Simulation summary

We ran PBEsol on IrCu in P-6m2 (+2.25% equibiaxial strain in (0001), other strain components zero) and found that its lowest optical phonon at the zone centre (negative if imaginary) is 104.0 cm⁻¹.

When SnGe₃Si₂N₈ in Pm is calculated with SCAN, the theoretical smallest direct gap is 2.611 eV.

When ordered In₀.₅Ga₀.₅P in P3m1 ((0001) in-plane biaxial strain of +1.6%) is calculated with r²SCAN+D3(BJ), the theoretical band gap is 0.93 eV. In the lab, unstrained In0.5Ga0.5P (phase not stated) shows a band gap of 1.8 eV.

We ran HSE06@PBE on a nanosheet of Sb₃InSe₂Te₄ (uniaxial strain εyy = +0.75%, y in-plane and ⊥ shortest lattice vector) (remark: doubtful) and found that its electron affinity is 4.29 eV.

When delta′-NbN in P6₃/mmc is calculated with PBEsol, the density of states within about 0.2 eV of the Fermi level is 0.202 states/eV per atom.

When Sr₂MgReO₆ in Fm-3m is calculated with r2SCAN, the density of states within about 0.2 eV of the Fermi level is 0.323 states/eV per atom, the spin polarisation near the Fermi level is 99.42 % and the largest spin moment on one atom is 0.467 μB.

When Zr3SiO8 in Pmm2 is calculated with PBEsol, the mean electron effective mass is 0.56 m_e.

When LaIrSi₃ in I4mm ((001) in-plane biaxial strain of -1%) is calculated with PBEsol (remark: without LO-TO splitting), the highest zone-center phonon frequency is 389 cm-1.

When SiC₅ in P3m1 is calculated with GW (G0W0@PBE), the theoretical smallest direct gap is 4.516 eV.

We ran PBE on HgMg2O3 in Cm and found that its density is 5.909 g/cm³, its mean distance to the nearest neighbour is 2.020 Å, its lattice constant a is 12.13 Å, its lattice constant b is 3.398 Å, its lattice constant c is 8.350 Å and its β of the conventional cell is 104.0 °.

We ran MACE-MPA-0 (machine-learned potential) on Ba2CdHgSe4 in Pmn21 and found that its formation energy is -1.22 eV/atom.

We ran r²SCAN+D3(BJ) on HfTiS4 in P-3m1 (-1% biaxial strain in the (0001) plane) and found that its volume is 20.3 Å³/atom.

When bcc W is calculated with PBEsol, the density of states within about 0.2 eV of the Fermi level is 0.452 states/eV per atom, the mean Fermi velocity is 8.079 10⁵ m/s, the shear modulus (Hill average) is 158.3 GPa, the Young's modulus (Hill average) is 408.3 GPa, the elastic constant C11 is 547.5 GPa and the elastic constant C12 is 211.3 GPa. Experiment gives it a shear modulus of 150 GPa, a Young's modulus of 400 GPa (bcc), a C11 of 501 GPa (cubic, single crystal, 293 K) and a C12 of 198 GPa (bcc, single crystal, 298 K).

We ran PBEsol on GeBiSbS₄ in I-4m2 and found that its volume is 23.3 Å³/atom.

We ran PBE on ordered Ge₀.₅Si₀.₅O₂ in C2 ((001) in-plane biaxial strain of -1.6%) and found that its mean electron effective mass is 0.59 m_e.

We ran PBE on pyrite-type PdSe₂ ((111) in-plane biaxial strain of -0.8%) and found that its density of states within about 0.4 eV of the Fermi level is 0.565 states/eV per atom, its energy relative to the unstrained cell is 0.985 meV/atom and its mean in-plane stress, positive in tension is -0.867 GPa.